Calculated properties

Crystal; Symmetry; Theory; Average Bader volume of Sc [Å³]; Average Bader volume of Ag [Å³]; Average Bader volume of In [Å³]
AgIn₂Sc; #123; DFT-r2SCAN; 12.5; 22.8; 24.3